Crystal  Space group  Theory  u$_{rms}$(Ba) along a at 298 K [Å]  rms displacement of Ba along the b axis at 298 K [Å]  Root-mean-square displacement of barium along the c axis at 298 K [Å]  u$_{rms}$(Si) along a at 298 K [Å]  rms displacement of Si along the b axis at 298 K [Å]  Root-mean-square displacement of silicon along the c axis at 298 K [Å]
Ba$_2$SiSe$_2$S$_2$  P2$_1$/m, monoclinic  r2SCAN+rVV10  0.125  0.146  0.105  0.105  0.116  0.097